Calculated properties

| Crystal | Case | Functional | Remark | Result |
|---|---|---|---|---|
| S–Ni pair (neutral atoms, isolated) | lowest-energy state found, ratio of the interatomic potential to the unscreened nuclear repulsion | scalar-relativistic r²SCAN | not checked against measurements | screening function φ(0.5 Å) 0.0664; screening function φ(0.6 Å) 0.0457; screening function φ(0.7 Å) 0.0296; screening function φ(0.8 Å) 0.0189; screening function φ(0.9 Å) 0.0123; screening function φ(1 Å) 0.00822 |
| an isolated pair of neutral He and Li atoms | lowest electronic state found, the interaction energy over the bare nuclei's repulsion | scalar-relativistic r²SCAN | not checked against measurements | screening function φ(1.2 Å) 0.0204; screening function φ(1.3 Å) 0.0152; screening function φ(1.4 Å) 0.0117; screening function φ(1.5 Å) 0.00952; screening function φ(1.6 Å) 0.00808; screening function φ(1.8 Å) 0.00651 |
| Ga–Sr pair (neutral atoms, isolated) | lowest-energy state found, ratio of the interatomic potential to the unscreened nuclear repulsion | scalar-relativistic r²SCAN | not checked against measurements | screening function φ(2 Å) 0.000380; screening function φ(2.2 Å) 0.000147; screening function φ(2.4 Å) 3.82e-06; screening function φ(2.6 Å) -7.42e-05 |
| Ag–Te pair (neutral atoms, isolated) | lowest-energy state found, ratio of the interatomic potential to the unscreened nuclear repulsion | scalar-relativistic r²SCAN | not checked against measurements | screening function φ(0.35 Å) 0.0908; screening function φ(0.4 Å) 0.0720; screening function φ(0.45 Å) 0.0587; screening function φ(0.5 Å) 0.0486; screening function φ(0.6 Å) 0.0332; screening function φ(0.7 Å) 0.0223 |
| Cd–Xe pair (neutral atoms, isolated) | lowest-energy state found, ratio of the interatomic potential to the unscreened nuclear repulsion | scalar-relativistic r²SCAN | not checked against measurements | screening function φ(0.8 Å) 0.0158; screening function φ(0.9 Å) 0.0114; screening function φ(1 Å) 0.00805; screening function φ(1.1 Å) 0.00569; screening function φ(1.2 Å) 0.00407; screening function φ(1.3 Å) 0.00295 |
| Cu–Cd pair (neutral atoms, isolated) | lowest-energy state found, ratio of the interatomic potential to the unscreened nuclear repulsion | scalar-relativistic r²SCAN | not checked against measurements | screening function φ(2.2 Å) -5.55e-05; screening function φ(2.4 Å) -9.42e-05 |
| Pd–Pt pair (neutral atoms, isolated) | lowest-energy state found, ratio of the interatomic potential to the unscreened nuclear repulsion | scalar-relativistic r²SCAN | not checked against measurements; lacks spin-orbit coupling, which matters here | screening function φ(1.1 Å) 0.00351; screening function φ(1.2 Å) 0.00243; screening function φ(1.3 Å) 0.00166; screening function φ(1.4 Å) 0.00111; screening function φ(1.5 Å) 0.000719; screening function φ(1.6 Å) 0.000446 |
| As–Rb pair (neutral atoms, isolated) | lowest-energy state found, ratio of the interatomic potential to the unscreened nuclear repulsion | scalar-relativistic r²SCAN | not checked against measurements | screening function φ(0.3 Å) 0.134; screening function φ(0.35 Å) 0.106; screening function φ(0.4 Å) 0.0842; screening function φ(0.45 Å) 0.0675; screening function φ(0.5 Å) 0.0553; screening function φ(0.6 Å) 0.0373 |
| P–Hf pair (neutral atoms, isolated) | lowest-energy state found, ratio of the interatomic potential to the unscreened nuclear repulsion | scalar-relativistic r²SCAN | not checked against measurements; lacks spin-orbit coupling, which matters here | screening function φ(0.9 Å) 0.0110; screening function φ(1 Å) 0.00769; screening function φ(1.1 Å) 0.00533; screening function φ(1.2 Å) 0.00371; screening function φ(1.3 Å) 0.00258; screening function φ(1.4 Å) 0.00172 |
| Se–In pair (neutral atoms, isolated) | lowest-energy state found, ratio of the interatomic potential to the unscreened nuclear repulsion | scalar-relativistic r²SCAN | not checked against measurements | screening function φ(1.4 Å) 0.00177; screening function φ(1.5 Å) 0.00118; screening function φ(1.6 Å) 0.000741; screening function φ(1.8 Å) 0.000175; screening function φ(2 Å) -0.000123; screening function φ(2.2 Å) -0.000262 |
| Be–In pair (neutral atoms, isolated) | lowest-energy state found, ratio of the interatomic potential to the unscreened nuclear repulsion | scalar-relativistic r²SCAN | not checked against measurements | screening function φ(1.5 Å) 0.00305; screening function φ(1.6 Å) 0.00212; screening function φ(1.8 Å) 0.000871; screening function φ(2 Å) 0.000111; screening function φ(2.2 Å) -0.000420; screening function φ(2.4 Å) -0.000673 |
| an isolated pair of neutral Mn and Br atoms | lowest electronic state found, the interaction energy over the bare nuclei's repulsion | scalar-relativistic r²SCAN | not checked against measurements | screening function φ(0.25 Å) 0.181; screening function φ(0.3 Å) 0.143; screening function φ(0.35 Å) 0.114; screening function φ(0.4 Å) 0.0883; screening function φ(0.45 Å) 0.0697; screening function φ(0.5 Å) 0.0562 |